Si(100)-(2×1), with one H on each dimer atom, reaction Si-H* + HfI4 → Si-I* + HfHI3, 1.18 nm² cell, gas at 10 Pa by transition-state theory on rev-vdW-DF2//r2SCAN+rVV10 (remark: this method missed its lab check on sticking probabilities) → Arrhenius activation energy of the reaction from the adsorbed state (250 °C) 0.95 eV, log10 of the rate constant of the reaction from the adsorbed state in s⁻¹ (250 °C) 2.9, log10 of the reverse rate constant in s⁻¹ (250 °C) 8.5, log10 of the reaction probability per collision (250 °C) -11.1
polycrystalline L12 Al3Sc interconnect line with a 0.5 nm nonconducting liner, depth-to-width ratio 2, at 295 K, specularity p = 0, grain length equal to conductor width by r2SCAN + a Boltzmann-Landauer line model (remark: not checked against measurements; some of the line model's inputs missed their lab checks; the comparison may favor copper; the grain boundaries' resistance may depend on the cell) → ratio of its resistance to that of a Cu line with a 2 nm liner (10 nm wide trench) 1.95, ratio of its resistance to that of a Cu line with a 2 nm liner (20 nm wide trench) 2.98, ratio of its resistance to that of a Cu line with a 2 nm liner (50 nm wide trench) 3.56
Ca-doped polar orthorhombic (Pca2_1) Hf0.5Zr0.5O2 with Ca on 3.12% of cation sites, compensating vacancies on 1.56% and uncompensated vacancies on 1.56% of the O sites, cell and ions relaxed to zero stress, single Zr16Hf15CaO62 SQS cell by r2SCAN+rVV10 → effective coordination number of Ca 6.1, mean bond length of Ca 2.305 Å, effective coordination number of Hf 6.7, mean bond length of Hf 2.127 Å, effective coordination number of Zr 6.4, mean bond length of Zr 2.143 Å
adsorbed SiH4 on the silicon-terminated (111) surface of C54-phase TiSi2 already bearing 17.6 titanium adatoms per square nanometer, periodic surface cell of 1.36 square nanometres by rev-vdW-DF2 (remark: an adsorbed state may be short-lived; it may split as it lands) → shortest bond from adsorbate Si to surface Ti 2.75 Å, shortest bond from adsorbate H to surface Ti 2.14 Å, longest Si-H bond length within the adsorbate 1.53 Å
dissociative electron attachment to gas-phase CuF(NH2) yielding Cu(NH2)⁻ + F by ωB97M-V//ωB97X-D3(BJ) (remark: not checked against measurements; the double hybrid and the other functionals disagree) → thermochemical threshold energy at 0 K 3.60 eV
amorphous InGaZnO4 of low density (5.24 g/cm³), O atom (bonded to 2 In and 1 Zn at 1.92 to 2.14 Å), defect-free, quenched sample 7 by r2SCAN with semicore states (remark: such values missed their lab check; a learned potential made the glass) → quadrupole coupling C_Q of ¹⁷O 4.43 MHz
monoclinic hafnium oxide (space group No. 14), point defect Mo_{Hf}, charge -3, spin 1/2, about C1 symmetry, nucleus: Mo with 5 O at 2.04 to 2.27 Å and 1 Hf at 2.74 Å, part of the defect and with the most spin by r2SCAN on HSE06 geometries (remark: this charge is never the stable one) → net spin on the atom (in its Voronoi cell) 0.977 electrons
Ru/o-Hf0.5Zr0.5O2/Ru stack in short circuit ((111)-oriented Pca2_1 film, (0001)-oriented metal), 6 cation planes thick, ordered alloy, hcp Ru strained to fit the film, abrupt single-domain model, polarization counted from cubic fluorite, with W in place of all the outermost cations and 1 O added for each outermost cation at its top interface, polarized away from the top interface by spin-polarized r2SCAN+rVV10 on geometries relaxed without spin (remark: the same calculation in HSE06 missed its lab check; the film became distorted at an interface) → electron barrier (interface that the polarization points away from) 1.71 eV, electron barrier (interface that the polarization points toward) 1.99 eV, hole barrier (interface that the polarization points away from) 2.82 eV, hole barrier (interface that the polarization points toward) 2.54 eV
reaction Ir(acac)(CO)2* → Ir(acac)(CO)* + CO* on Ir(111) precovered with 7.4 Si per nm², 1.61 nm² cell, acac: acetylacetonate by optB88-vdW//rev-vdW-DF2 (remark: the same calculation in rev-vdW-DF2 missed its lab check on clean surfaces' barriers; only an estimate, as no saddle converged) → activation barrier from the adsorbed reactant 0.51 eV, energy of the transition state relative to the gas-phase reactant -1.53 eV, energy of the transition state less that on the clean surface, both relative to the gas 1.02 eV
Sn–Hf pair (neutral atoms, isolated), vs. E_cm, classical scattering on the repulsive part of V(r), lowest state found by scalar-relativistic Hartree-Fock (remark: not checked against measurements) → momentum-transfer cross section (at 100 eV) 5.65 Å², momentum-transfer cross section (at 300 eV) 3.57 Å², momentum-transfer cross section (at 1000 eV) 2.03 Å², momentum-transfer cross section (at 3000 eV) 1.15 Å²
gas-phase reaction SiH3OCH(CH3)2 → SiH2OCH(CH3)2 + H by ωB97M-V//PBE0-D3(BJ) (remark: not checked against measurements) → reaction enthalpy at 298 K 387.7 kJ/mol
[Sb(HO2)(OH)5]⁻ dissolved in water, octahedral, singlet, ligand bound by 1 O, protonated at O; ligand, in any protonation state: peroxide by ωB97M-V/SMD//B3LYP-D4 with no outer waters → intrinsic atomic orbital charge on Sb 2.38 e, intrinsic atomic orbital charge on the HO2 ligand -0.62 e, mean intrinsic atomic orbital charge per hydroxide ligand -0.55 e, intrinsic atomic orbital charge on the most positive H 0.401 e
the reaction Ta(NH3)F* → TaF* + NH3* on N-terminated ε-TaN(10-11) by r2SCAN+rVV10//rev-vdW-DF2 (remark: this method puts whole depositions too far uphill) → reaction energy (each species adsorbed separately) -0.37 eV
gas-phase DEA pathway of CH2NH2 with NH2⁻ as the ionic fragment and CH2 as the neutral fragment, parent molecule: aminomethyl radical by r2SCAN-D4//ωB97X-D3(BJ) (remark: not checked against measurements) → thermochemical threshold energy at 0 K 3.61 eV
transfer of one Cl atom from adsorbed SiClN(C(CH3)(NCH(CH3)2))(CH(CH3)2) to the Ni-terminated δ-Ni2Si(100) surface (cell axes b < a < c) to leave adsorbed SiN(C(CH3)(NCH(CH3)2))(CH(CH3)2) by harmonic transition-state theory on optB88-vdW//rev-vdW-DF2 (remark: the same calculation in rev-vdW-DF2 missed its lab check on barriers) → log10 of the forward rate constant in s⁻¹ (200 °C) 8.6, log10 of the forward rate constant in s⁻¹ (300 °C) 9.3, log10 of the forward rate constant in s⁻¹ (400 °C) 9.8
theta-copper dialuminide (space group No. 140), point defect Au_{Cu} by PBEsol (remark: not checked against measurements) → relaxation volume 8.8 Å³, slope of the formation energy with tensile biaxial strain in the (001) plane -56 meV/%, slope of the formation energy with tensile strain under uniaxial stress along [100] -18 meV/%
an isolated pair of neutral I and Hg atoms, lowest electronic state found, head-on collision, by centre-of-mass energy by scalar-relativistic PBE0 (remark: not checked against measurements) → distance of closest approach (at 1 eV) 2.213 Å, distance of closest approach (at 3 eV) 2.065 Å, distance of closest approach (at 10 eV) 1.834 Å, distance of closest approach (at 30 eV) 1.581 Å, distance of closest approach (at 100 eV) 1.293 Å, distance of closest approach (at 300 eV) 1.042 Å
(CH3)3CN on O/Mo(110) at an O precoverage of 9.1 atoms/nm², periodic surface cell of 1.75 square nanometres by rev-vdW-DF2 (remark: this method missed its lab check on clean surfaces) → formation energy (against CH4(g), NH3(g) and H2(g)) 1.05 eV
alpha-cristobalite SiO2 (101) surface carrying 4.9 × 10¹⁴ single silanols/cm², band of the O-H stretch of hydrogen-bonded OH bonded to Si (2 modes per cell) at the reacting site before the step Hf-O-H* + SiCl4 → Hf-O-SiCl3* + HCl (earlier: HfCl4 binds at O-H and loses Cl as HCl, then H2O replaces the grafted group's Cl with OH, releasing HCl (three times)), slab model with a cell area of 1.6 nm² by rev-vdW-DF2 (remark: not checked against measurements) → infrared intensity (per cell, field normal to the surface) 440 km/mol
one Ne atom on free-standing monolayer h-BN with a divacancy by transition-state theory on RPBE-D3(0) on r2SCAN+rVV10 geometries (remark: not checked against measurements; bonds of the sheet break open; rough, by a factor of ten or more; no tunnelling) → log10 of the rate of crossing the barrier through the sheet in s⁻¹ (per opening, from the gas at 1 bar, 25 °C) -51.7, log10 of the rate of crossing the barrier through the sheet in s⁻¹ (per opening, from the gas at 1 bar, 400 °C) -19.3
vacancy-compensated La-doped ZrO2 (monoclinic, P21/c) with 6.25% La on cation sites and 1.56% vacancies on O sites, 0% biaxial strain relative to the polar phase's (001) plane, lowest-energy orientation for this phase, one Zr30La2O63 SQS cell by r2SCAN+rVV10 → density 5.912 g/cm³, effective polar phonon frequency 335 cm-1
adsorbed SiH3CH2CHCH2 on Si-terminated CoSi2(111) by rev-vdW-DF2 → shortest bond from adsorbate C to surface Co 2.10 Å, shortest bond from adsorbate C to surface Si 2.13 Å, longest C-C bond length within the adsorbate 1.51 Å, C-Si bond length within the adsorbate 1.90 Å, Si-H bond length within the adsorbate 1.49 Å
gas-phase electron-impact dissociative ionization IrH(PF3)4 + e⁻ → H⁺ + Ir(PF3)4 + 2e⁻ by ωB97M-V//ωB97X-D3(BJ) (remark: not checked against measurements) → thermochemical threshold energy at 0 K 17.10 eV
adsorbed N(CH3)3 on Al-terminated Al3Ti(110) by optB88-vdW//rev-vdW-DF2 (remark: the same calculation in rev-vdW-DF2 missed its lab check) → adsorption energy (negative if bound) -1.10 eV, formation energy (against CH4(g), NH3(g) and H2(g)) 1.52 eV
alpha-aluminum fluoride (space group No. 167), point defect C_{i}, each chemical potential set to the energy per atom of the pure element by r2SCAN with HSE06 band edges (remark: a lower state may be missing; not checked against measurements) → formation energy with Fermi level in mid gap 6.96 eV, most stable charge with Fermi level in mid gap 0.00 e
loss of one Cl atom from adsorbed SiH2Cl2 to the surface, forming SiH2Cl* and Cl*, on Si-terminated NbSi2(10-12) by RPBE//rev-vdW-DF2 → activation barrier from the adsorbed reactant 0.21 eV, energy of the transition state relative to the gas-phase reactant 0.18 eV
(21-31) twin boundary in hcp Ru with C solute, solute replacing Ru at 1.4 Å from the GB plane, coverage of 1 atom per 0.93 nm² by r2SCAN (remark: this method missed its lab check) → segregation energy from an interstitial site in bulk Ru (negative if bound) -0.29 eV
SiH4 adsorbed on 4H-SiC(0001), with one OH on each top Si atom, coverage 1.02 per nm², intact by RPBE-D3//r2SCAN+rVV10 (remark: not checked against measurements; an idealized termination) → adsorption energy (negative if bound) -0.20 eV
clean GaP(110) slab, reaction AsH3(g) → AsH2* + H* (dissociative adsorption; AsH2 goes to the Ga atom and H to the P atom) at two bonded surface atoms (bare Ga and bare P), computational cell spanning 1.25 nm^2 by rev-vdW-DF2//r2SCAN+rVV10 (remark: r2SCAN+rVV10 missed its lab check on barriers) → activation barrier (from the adsorbed state) 1.04 eV, transition-state energy (relative to the separated reactants) 0.44 eV, reverse barrier 1.35 eV
bare TiN(100) slab, reaction [C5H4N]* + Ru(EtCp)(dmpd) → dmpd* + [C5H4N]Ru(EtCp)* (Ru(EtCp)(dmpd) = (2,4-dimethylpentadienyl)(ethylcyclopentadienyl)ruthenium) at a full inhibitor layer of pyridine (bound by pyridine → C5H4N* + ½ H2; 4.5 per nm²), at a gas pressure of 10 Pa, in a 1.78 nm² simulation cell by transition-state theory on r2SCAN+rVV10 (remark: not checked against measurements; from a constrained structure, not a true saddle; with estimated vibrations) → Arrhenius activation energy of the reaction from the adsorbed state (250 °C) 7.38 eV, log10 of the prefactor of the reaction from the adsorbed state in s⁻¹ (250 °C) 13.6, log10 of the rate constant of the reaction from the adsorbed state in s⁻¹ (250 °C) -57.6, log10 of the reaction probability per collision (250 °C) -71.4
reaction 9 NiSi2(s) + Ni(tmeda)Cl2(g) → 1/2 Si3N4(s) + 10 NiSi(s) + 6 SiC(s) + 1/2 SiCl4(g) + 8 H2(g), tmeda: tetramethylethylenediamine by RPBE//rev-vdW-DF2 (remark: this method missed its lab check, putting depositions too far uphill) → electronic reaction energy -4.86 eV, reaction free energy with each gas at 1 bar (200 °C) -10.53 eV, reaction free energy with each gas at 1 bar (300 °C) -11.33 eV, reaction free energy with each gas at 1 bar (400 °C) -12.15 eV
clean Cu(111) surface, MoCl5 adsorbed on a full inhibitor layer of butanethiol (bound by BuSH → C4H9S* + ½ H2; 6.1 per nm²), 1.48 nm² periodic slab model by transition-state theory on r2SCAN+rVV10 (remark: not checked against measurements; the adsorbed precursor is ionized, so this holds only at about one per cell; with estimated vibrations) → Arrhenius activation energy of molecular desorption (400 °C) 1.13 eV, log10 of the prefactor of molecular desorption in s⁻¹ (400 °C) 16.8, log10 of the rate constant of molecular desorption in s⁻¹ (250 °C) 6.0, log10 of the rate constant of molecular desorption in s⁻¹ (400 °C) 8.4, log10 of the rate constant of molecular desorption in s⁻¹ (550 °C) 9.9